DFT results

Mn₂TaHf (space group P4/mmm) by PBEsol+SOC → density of states N(E) averaged over approximately EF ± 0.4 eV 0.891 states/eV per atom, highest spin magnetic moment among all atomic sites 0.303 μB, maximum on-site orbital magnetic moment (absolute value) 0.010 μB
InZrMg₂ (space group C2/m) by DFT (LDA) → density of states N(E) averaged over approximately EF ± 0.4 eV 0.488 states/eV per atom
VCu₂Te₂S₂ (space group Cmm2) by HSEsol → density of states N(E) averaged over approximately EF ± 0.4 eV 0.327 states/eV per atom
Ag₄La (space group I4/mmm) by DFT-PBEsol → density of states N(E) averaged over approximately EF ± 0.4 eV 0.433 states/eV per atom, highest zone-center phonon frequency of the computed cell 205.0 cm⁻¹
Sn₄Cd₃ZnBa₄ (space group Imm2) by SOGGA → density of states N(E) averaged over approximately EF ± 0.4 eV 0.388 states/eV per atom
Ti₆Zr₃CN₂ (space group C2/m) by DFT-HSE06 → density of states N(E) averaged over approximately EF ± 0.4 eV 0.467 states/eV per atom
Ir₃Co (space group P4/mmm) by DFT-r2SCAN → density of states N(E) averaged over approximately EF ± 0.4 eV 1.056 states/eV per atom, highest zone-center phonon frequency of the computed cell 228.3 cm⁻¹, highest spin magnetic moment among all atomic sites 1.951 μB
InPd₂F₈ (space group C2/m), +1% strain applied along the [010] axis by DFT-PBEsol → density of states N(E) averaged over approximately EF ± 0.4 eV 0.271 states/eV per atom, E_strained − E_unstrained 0.390 meV atom⁻¹, σ (uniaxial, tension positive) 1.161 GPa
Sn₃InLu₂O₆ (space group C2/m), under biaxial strain of -2% in the (010) plane by DFT-r2SCAN → density of states N(E) averaged over approximately EF ± 0.4 eV 0.123 states/eV per atom, mean in-plane normal stress in the tension-positive convention -4.918 GPa
Pt₆Fe₃Sc₂Zr (space group C2/m) by DFT-PBEsol → density of states N(E) averaged over approximately EF ± 0.4 eV 0.698 states/eV per atom, spin polarization ratio near the Fermi energy -76.58 %, G_VRH 97.86 GPa, Hill Young's modulus EH 253.1 GPa, highest zone-center phonon frequency of the computed cell 270.2 cm⁻¹, highest spin magnetic moment among all atomic sites 2.550 μB
Cu₂ZrSi₂ (space group Fmmm) by r2SCAN+SOC → density of states N(E) averaged over approximately EF ± 0.4 eV 0.234 states/eV per atom
AuPSe₂ (space group P1) by vdW-DF3-opt1 → density of states N(E) averaged over approximately EF ± 0.4 eV 0.247 states/eV per atom